Computed values

[DFT-LDA] IrRh₂NiAl₄ (Pmm2) (remark: doubtful: it includes the strain energy of another functional's geometry): formation energy = -1.0 eV atom⁻¹
[DFT (PBEsol)] Au₂HgSiTe₄ (I4̄2m): formation energy = 0.0 eV atom⁻¹
[r2SCAN meta-GGA] Bi2InSbSe6, sheet: formation energy = -0.4 eV atom⁻¹
[DFT (PBEsol)] B1 vanadium monocarbide: formation energy = -0.5 eV atom⁻¹; vs experimental value: formation enthalpy = -24.1 kcal/mol (cubic face-centered)
[DFT (PBEsol)] BaZn₂PAs (P4mm): formation energy = -0.6 eV atom⁻¹
[PET-OMAD-S (machine-learned potential)] Cd₆S₃Se₂Te (P31m): formation energy = -0.5 eV atom⁻¹
[DFT (PBE)] TaNbCo₄ (F4̄3m), FM state (remark: doubtful: it includes the strain energy of another functional's geometry): formation energy = -0.2 eV atom⁻¹
[DFT (PBE)] beta-SnSe (Cmcm) (remark: doubtful: it includes the strain energy of another functional's geometry): formation energy = -0.4 eV atom⁻¹; vs experimental value: formation enthalpy = -94.5 kJ/mol (β, 298 K)
[WC] MgCo₆Ge₃Si₃ (P6̄m2) (remark: doubtful: it includes the strain energy of another functional's geometry): formation energy = -0.4 eV atom⁻¹
[DFT-LDA] NaAu₂Ni₂P₄ (P3̄m1): formation energy = -0.1 eV atom⁻¹
[r2SCAN+D3(BJ)] HfTi₃S₈ (Cm) (remark: doubtful: it includes the strain energy of another functional's geometry): formation energy = -1.5 eV atom⁻¹
[r2SCAN meta-GGA] YMn₂Sb₂ (P3̄m1) (remark: doubtful: it includes the strain energy of another functional's geometry): formation energy = -0.6 eV atom⁻¹
[PW91] Hg₂Zn₂STe₃ (Pm) (remark: doubtful: it includes the strain energy of another functional's geometry): formation energy = -0.3 eV atom⁻¹
[DFT-LDA] normal spinel magnesium orthostannate (Fd3̄m) (remark: doubtful: it includes the strain energy of another functional's geometry): formation energy = -2.4 eV atom⁻¹
[DFT (PBE)] Sm₂Fe₃Zn₃Si₃ (Amm2): formation energy = -0.3 eV atom⁻¹
[SCAN] CaF2 (P42/mnm) (remark: doubtful: it includes the strain energy of another functional's geometry): formation energy = -4.1 eV atom⁻¹; vs experimental value: CaF2 (Fm-3m): formation enthalpy = -1220 kJ/mol (298 K)
[DFT (PBE)] Pt₄GeSi₃ (Pm) (remark: doubtful: it includes the strain energy of another functional's geometry): formation energy = -0.6 eV atom⁻¹
[PET-MAD-S 1.6 (machine-learned potential)] In4PAs2Sb (R3m): formation energy = -0.3 eV atom⁻¹
[DFT (PBEsol)] In₂GaAlAs₄ (Pm): formation energy = -0.3 eV atom⁻¹
[PET-MAD-S 1.6 (machine-learned potential)] Ta3NbC4 (R-3m): formation energy = -0.7 eV atom⁻¹
[PBE+D3(BJ)] In₃P₂Sb (P3m1): formation energy = -0.1 eV atom⁻¹
[PET-OMat-S (machine-learned potential)] ZrHfPb₂ (Pmma): formation energy = 0.0 eV atom⁻¹
[DFT-LDA] Ba₂BiTaO₆ (Amm2), initial space group Amm2 (remark: doubtful: it includes the strain energy of another functional's geometry): formation energy = -2.9 eV atom⁻¹
[RPBE] cubic elpasolite cesium lithium lanthanum bromide: formation energy = -2.1 eV atom⁻¹
[DFT (PBE)] Er2MnSi2 (C2/m): formation energy = -0.7 eV atom⁻¹
[PBE+U] Eu₁₂Fe₆Au (Im3̄): formation energy = 0.2 eV atom⁻¹
[DFT (PBEsol)] LiMg14Zr (Amm2): formation energy = 0.0 eV atom⁻¹
[DFT (PBEsol)] HgZn4S3Se2 (Cm): formation energy = -0.6 eV atom⁻¹
[DFT (PBE)] NiHfO₃ (R3̄): formation energy = -2.2 eV atom⁻¹
[DFT (PBE)] CoMnB₂ (Amm2): formation energy = -0.4 eV atom⁻¹
[optB88-vdW] Zr₃VN (Cmcm) (remark: doubtful: it includes the strain energy of another functional's geometry): formation energy = -0.8 eV atom⁻¹
[PET-OMAD-S (machine-learned potential)] CdZnS2 (P3m1): formation energy = -0.7 eV atom⁻¹